Computed values

InGaZnO₄ (amorphous, low density, 5.24 g/cm³), O atom (bonded to 1 In, 2 Ga and 1 Zn; 3.92 Å from the defect) at an O vacancy holding one H (charge -1; as H on metal; the missing O was bonded to 2 In and 2 Zn; nearest metals In at 1.5 Å, In at 2.1 Å, Zn at 2.5 Å, Zn at 2.6 Å and Ga at 3.9 Å); r2SCAN (remark: not checked against measurements; a learned potential made the glass; metals trap two of the electrons, and in HSE06 such forms are almost never as stable as charge +1; without the cell's charged background, about 0.2 eV higher per unit of positive charge; with the core hole its sign may differ); O 1s binding energy shift in the initial-state approximation, relative to the O mean in the pristine film: 0.38 eV; initial-state O 1s core-level binding energy shift relative to the same atom in the defect-free structure: -0.39 eV
V_O defect in amorphous In-Ga-Zn oxide, In/Ga/Zn = 4/2/3, simulation cell of 168 atoms, sample ID 5, Fermi level at the conduction band bottom, energies vs. ½O₂; r2SCAN (remark: a learned potential made the glass; not checked against measurements); E_f + E_m (lowest formation energy, long-range migration barrier), q = +2: 3.28 eV
reaction CH3C(CH2)C(CH3)CH3* → dmbd* + H* on Al-terminated RuAl(100), dmbd: 2,3-dimethylbutadiene; RPBE//rev-vdW-DF2 (remark: not checked against measurements); ΔE_r (each adsorbed species calculated separately): -0.09 eV
Cu₂O(100) with 5.6×10¹⁴ cm⁻² bridging OH (copper native oxide model), reaction OH* + H2 → H* + H2O, supercell area of 1.43 nm²; rev-vdW-DF2//r2SCAN+rVV10 (remark: not checked against measurements; the gaseous product is hardly bound there); ΔE_rxn (separated reactants → adsorbed products): 0.59 eV
Mo (110), bare, tricarbonyl(trimethylenemethane)ruthenium adsorbed on a full inhibitor layer of 3-hexyne (bound by hexyne → C6H9* + ½ H2; 3.3 per nm²), supercell area of 1.54 nm²; optB88-vdW//r2SCAN+rVV10 (remark: not checked against measurements); energy change on adsorption of the intact molecule (negative if bound): -0.62 eV
beta-silicon nitride, O interstitial (Oᵢ), total magnetization (μB): 1 for q = -1, 0 for q = -2; DD-r2SCAN (remark: one charge is never the lowest (negative U); such values missed their lab check); ΔE_rel at q = -1, initial geometry q = -2: 1.33 eV; ΔE_rel at q = -2, initial geometry q = -1: 2.25 eV
SiO₂(101) (α-cristobalite, 4.9 single silanols/nm²), band of the rock of CH3 bonded to C (mixed with the wag of CH2 bonded to C and Si; one mode per cell) at the reacting site after the step O-H* + Si(nPr)(OMe)3 → O-Si(nPr)(OMe)2* + MeOH, simulation cell of 1.6 nm²; r2SCAN+rVV10 (remark: not checked against measurements; the product may have lower forms); IR intensity per cell with the field normal to the surface: 1.3 km/mol
a-In–Ga–Zn–O with cation ratio In:Ga:Zn = 2:1:1, O atom (bonded to 2 In and 1 Ga; 3.67 Å from the defect) at an O vacancy holding one H (charge +1; as H on metal; the missing O was bonded to 3 In and 1 Zn; nearest metals In at 1.9 Å, In at 2.5 Å, Zn at 2.6 Å, In at 2.7 Å and In at 3.3 Å); HSE06 on r2SCAN geometries (remark: such values missed their lab check; a learned potential made the glass; includes a lasting rearrangement of the glass); C_Q (e²qQ/h) of ¹⁷O: 5.07 MHz
bixbyite indium sesquioxide in Ia3̄, cubic, Cu-for-In substitution (Cu(In)), In(S₆) site, q = +2; r2SCAN; copper–oxygen distance for the 6 closest oxygen neighbors: 1.97 Å
monoclinic hafnium dioxide in P2₁/c, monoclinic, Os-for-Hf substitution (Os(Hf)), total magnetization (μB): 1 for q = -1, 0 for q = -2; DD-r2SCAN (remark: the host also self-traps holes; such values missed their lab check); E_em for hole capture at q = -2 (vertical, if radiative): 3.96 eV; Franck-Condon photoionization energy for hole release from charge -1: 6.16 eV
monoclinic Hf₀.₅Zr₀.₅O₂ (P21/c) with uncompensated O vacancies on 1.56% of O sites, ε_xx = ε_yy = +2% referred to the polar phase's (111) plane, this phase's own lowest-energy orientation, one SQS realization, Hf₁₆Zr₁₆O₆₃; PBEsol (remark: not checked against measurements); mean strain-clamped static permittivity, electronic plus ionic: 20.7; static relative permittivity perpendicular to the film plane, strain held fixed, long axis inclined about 55° and twofold axis about 55° to the normal, the normal within the obtuse monoclinic angle: 21.4; average high-frequency dielectric constant ε_∞: 5.52; ε_min^S (static, smallest principal value): 17.0; intermediate principal static dielectric constant (strain-clamped): 22.2; largest eigenvalue of the static dielectric tensor at fixed strain: 22.9
H-terminated Si(100)-(2×1), one H per surface dimer atom, dimethylbis(methylcyclopentadienyl)hafnium adsorbed, supercell area of 1.18 nm²; transition-state theory on HSE06-D3(BJ)//r2SCAN+rVV10 (remark: not checked against measurements; crowded by its periodic images); E_a(molecular desorption, 250 °C) in the Arrhenius rate law: 0.65 eV; log10 of the first-order rate constant for molecular desorption in s⁻¹ at 150 °C: 9.7; log10 of the first-order rate constant for molecular desorption in s⁻¹ at 250 °C: 11.2; log10 of the first-order rate constant for molecular desorption in s⁻¹ at 350 °C: 12.2; log10 of the first-order rate constant for molecular desorption in s⁻¹ at 450 °C: 12.9
gas-phase DI channel e⁻ + TiCl₂(NH₂) → 2e⁻ + TiCl(NH₂)⁺ + Cl; ωB97M-V//ωB97X-D3(BJ) (remark: not checked against measurements); 0 K thermochemical limit for the reaction: 11.96 eV
cation-anion co-doped m-ZrO₂ (P21/c), La on 6.25% of cation sites, H on 3.12% of anion sites, cell and ions relaxed to zero stress, single Zr₃₀La₂O₆₂H₂ SQS cell; LDA; mean strain-clamped static permittivity, electronic plus ionic: 20.0; ε_min^S (static, smallest principal value): 16.6; intermediate principal static dielectric constant (strain-clamped): 20.9; largest eigenvalue of the static dielectric tensor at fixed strain: 22.7
YPd₂Si₂ in I4/mmm, tetragonal, geometry optimized at the r²SCAN level; HSE06 + Boltzmann transport with a constant relaxation time (remark: the same calculation in r2SCAN missed its lab check on Hall coefficients for a constant mean free path); normal Hall coefficient at 295 K (low field along a, negative for n-type conduction): 0.757 ×10⁻¹⁰ m³/C; ordinary Hall resistivity per unit field ρ_H/B at 295 K for weak B along c (negative for electron-like conduction): -1.06 ×10⁻¹⁰ m³/C; low-field ordinary Hall constant at 295 K, averaged over field directions (positive if hole-like): 0.153 ×10⁻¹⁰ m³/C
SiH₂Br adsorbate on a Si/Ti-terminated (131) slab of C54-type TiSi₂ (bulk axes a < b < c); optB88-vdW//rev-vdW-DF2 (remark: the same calculation in rev-vdW-DF2 missed its lab check); formation energy referenced to gas-phase SiH₄, HBr and H₂: -2.47 eV
Al₂O₃ in non-crystalline form, reaction Al-O + CH3OH → Al-OCH3 + H-O of one molecule with one Al-O bond, lowest-lying among such bonds considered; rev-vdW-DF2 on r2SCAN+rVV10 geometries (remark: the same calculation in r2SCAN+rVV10 missed its lab check on reaction energies; a learned potential made the glass; the search is unsure in glasses with a metal; the attacked bond doesn't fully break); E(product) − E(empty glass) − E(free molecule): 0.42 eV
the gas-phase oxidative addition MoCl4 + H2 → MoH2Cl4; ωB97M-V//ωB97X-D3(BJ); κ_Eckart (singlet path, highest TS, 100 °C): 1; κ_Eckart (singlet path, highest TS, 200 °C): 1; κ_Eckart (singlet path, highest TS, 300 °C): 1; κ_Eckart (singlet path, highest TS, 400 °C): 1
atomic Ir adsorbed on Ir(111); RPBE//rev-vdW-DF2 (remark: the same calculation in rev-vdW-DF2 missed its lab check); formation energy with respect to Ir(s): 1.72 eV
Ru(0001), with a quarter layer of O in hcp hollows (2×2), Hf atom (in C6H18HfN3; bonded to 3 N, and to O and 2 Ru of the surface) of the adsorbed product of the step Hf(NMe2)4 → Hf(NMe2)3* + NMe2*, coverage 0.99 per nm²; r2SCAN ΔSCF on r2SCAN+rVV10 geometries (remark: its lab check passed, but had no case like this; its calibration, in a metal, may not carry over; the product may have lower forms; less sure for a transition metal in a compound); Hf 4f7/2 core-electron binding energy (CEBE) from E_F on a scale anchored to one measured line: 15.09 eV
baddeleyite (zirconium oxide), oxygen divacancy (V(O)–V(O)), charge +1, spin 1/2, on the O site with 4 Zr at a mean 2.21 Å and the O site with 3 Zr at a mean 2.09 Å, about C1 symmetry, nucleus: Zr with 6 O at 2.03 to 2.26 Å, with the most spin; DD-PBE0 on HSE06 geometries (remark: hardly checked against measurements for such a metal; much of the isotropic part may be the PAW potential's error; the isotropic part is numerically unsure by about 3 MHz; the orbital term is left out, and may be large; the isotropic part lacks core polarization); ⁹¹Zr isotropic hyperfine coupling constant: -66.5 MHz
gas-phase dissociative ionization e⁻ + Sn(tBu)(NMe2)3 → Sn(tBu)(NMe2)2 + NMe2⁺ + 2 e⁻; ωB97M-V//ωB97X-D3(BJ) (remark: not checked against measurements; a ground state's spin is unsure; the ion is taken intact, though it has a lower isomer); 0 K thermochemical limit for the reaction: 11.31 eV
fcc Cu(111) roughened by a two-layer-high mound of about one monolayer of its own atoms, surface cell area 89 Å²; r2SCAN (remark: not checked against measurements); share of surface-reflected electrons that conserve k∥: 0.24; proportion of electrons scattered into another band on reflection: 0.00
amorphous In-Zn oxide (In:Zn = 1:5), O atom (bonded to 4 Zn; 3.53 Å from the defect) at interstitial H (charge -1; as a hydroxyl; nearest metals Zn at 2.4 Å, Zn at 2.5 Å, In at 2.6 Å, Zn at 2.7 Å and In at 2.9 Å); r2SCAN (remark: such values missed their lab check; a learned potential made the glass; it may ionize in a larger cell; metals trap two of the electrons, and in HSE06 such forms are almost never as stable as charge +1); C_Q (e²qQ/h) of ¹⁷O: -0.93 MHz; EFG tensor asymmetry: 0.58
the aqueous cleavage of the Sn-O bond of Sn(OH)3-OIn(OH)2(H2O) (a cluster model of an oxide of In, Ga, Zn or Sn, such as IGZO or ITO) by HCl, 3 further explicit waters, etchant at 1 mol/L, its parts already together, a path on which the metal first binds the new group; ωB97M-V/C-PCM//B3LYP-D4 (remark: this method missed its lab check; includes the metal's uptake of water; the metal may hold too few waters; forms with a further bridge, which can be much lower, were left out); ΔG_RC relative to isolated reactants (T = 25 °C): -146.9 kJ/mol; ΔG_TS1 relative to the sum of the isolated reactants (Sn–Cl bond making, T = 25 °C): -124.9 kJ/mol; ΔG of the intermediate vs. separated reactants (bond intact, new ligand other than H2O on the metal, 25 °C): -161.1 kJ/mol; free energy of the second transition state (Sn–O bond breaking) relative to the isolated reactants at 25 °C: -85.8 kJ/mol; Gibbs free energy of the product complex relative to the separated reactants at 25 °C: -106.6 kJ/mol
free-standing GaTe monolayer with Ge at the Ga site; rev-vdW-DF2 (remark: such values missed their lab check); (+/0) defect level above the top of the valence band: 0.79 eV; (+/0) defect level below the bottom of the conduction band: 0.66 eV; vacuum-referenced (+1/0) charge transition level: -4.70 eV; (0/-) defect level above the top of the valence band: 1.36 eV; (0/-) defect level below the bottom of the conduction band: 0.09 eV; vacuum-referenced (0/-1) charge transition level: -4.14 eV
aqueous-phase reaction of HF and CH3COOH with the silicon cluster model Si(SiH₃)F₂-SiH₃ that breaks the Si–Si bond, associative route in 1 M pre-associated etchant with 3 extra explicit solvent waters; r2SCAN-D4/SMD//B3LYP-D4 (remark: this method missed its lab check; the change with temperature is unreliable; rough, as its top isn't a saddle; B3LYP-D4 and ωB97M-V disagree, so the saddle may be misplaced); log₁₀(k_TST/s⁻¹) per bond (80 °C, [preassociated etchant] = 1 M): 1.0
fivefold-coordinated site on ScF₃(100), ligand transfer F* + BCl3 → Cl* + BFCl2, which hands Cl to a top Sc atom (originally bonded to 5 F), cell area 1.62 nm²; r2SCAN+rVV10; new Cl–Sc bond length in the product: 2.66 Å
Pt in place of one Ni atom 3.8 Å below the Ni-terminated δ-Ni2Si(100) surface, axes b < a < c; r2SCAN+rVV10 on rescaled rev-vdW-DF2 geometries (remark: the same calculation in rev-vdW-DF2 missed its lab check on pure metals; the clean slab may be magnetic); energy to replace one nickel atom with platinum, using solid platinum and ferromagnetic solid nickel as reservoirs: 0.05 eV
product complex of the gas-phase ligand exchange Al(CH3CH(CH3)O)(CH3)2 + Zn(C2H5)2 → Al(CH3CH(CH3)O)(C2H5)(CH3) + Zn(C2H5)(CH3), 2S+1 = 1; ωB97M-V//ωB97X-D3(BJ) (remark: not checked against measurements); enthalpy change from the free reactants at 298 K: -89.3 kJ/mol
a-In–Ga–Zn–O with cation ratio In:Ga:Zn = 1:3:6, O atom (neighbours Ga at 1.83 Å (which has 4 O), Zn at 1.97 Å (4 O), Zn at 2.10 Å (4 O), Zn at 2.25 Å (5 O); 2.92 Å from the defect) at an O vacancy (charge +1; the missing O was bonded to 1 Ga and 3 Zn; nearest metals Zn at 1.7 Å, Zn at 1.7 Å, Zn at 2.5 Å, Ga at 2.8 Å and Zn at 3.1 Å); LAK on r2SCAN geometries (remark: a learned potential made the glass; this form is never the stable one in HSE06); site-projected s spin magnetisation (PAW sphere): 0.006 electrons; p-orbital spin population in the atom's PAW sphere: 0.037 electrons
[SbCl₃(H₂O)]⁰(aq), seesaw geometry, singlet state; ωB97M-V/SMD//B3LYP-D4 with no outer waters; Sb partial atomic charge (IAO): 1.30 e; mean IAO ligand charge ⟨q(Cl)⟩: -0.47 e; total IAO partial charge of the H₂O ligand: 0.10 e; most positive H atomic charge (IAO): 0.428 e